[DFT (LDA)] AlAs₂Bi₃Ga₄ [Imm2]: volume = 27.0 Å³ per atom
[AM05] TiMoCN [P31m]: theoretical band gap = 0.00 eV
[r2SCAN+rVV10] LaO₈Si₂Ta [I4̄]: hole mass (harmonic mean over directions) = 1.193 m_e
[DFT-PBEsol] Ba2SrCaCu [P4/mmm]: resistivity at 300 K = 48.3 μΩ cm